Calculated properties

Sr2Cu (I4/mcm), (101) surface, 12.9 Å film; HSE06 (remark: doubtful: it includes the strain energy of another functional's geometry); surface energy 0.37 J/m²
(100)-oriented IrPdGe surface (P4/nmm), 5.8 Å film; r2SCAN; surface energy 1.58 J/m²
(010)-oriented HgZn<sub>3</sub>STe<sub>3</sub> surface (Amm2), 17.0 Å film; HSE06; surface energy 0.30 J/m²
(110)-oriented Hf<sub>4</sub>VN<sub>4</sub> surface (I4/m), 19.5 Å film; r2SCAN+SOC (remark: doubtful: it includes the strain energy of another functional's geometry); surface energy 2.89 J/m²